Calculated properties

formula & symmetry & case & method & μ(Ti) at the nearest site to the fault plane [Bohr magnetons] & m_Ti away from the fault (bulk-like site) [Bohr magnetons] \\
\hline
cubic gold & Fm-3m & Ti on Au's site at the coherent twin boundary on (111) & r²SCAN & 0.72 & 0.71 \\
cubic scandium trialuminide & Pm-3m & Ti on Al's site at the coherent twin boundary on (111) & r²SCAN & 1.30 & 1.27 \\